1. ordered Ta0.4Nb0.6 [Fmmm], element: Nb: r2SCAN, with a core hole mean Nb 3d5/2 core-level binding energy from core-hole calculations 202.26 eV, largest Nb 3d5/2 core-level shift between any two sites 0.02 eV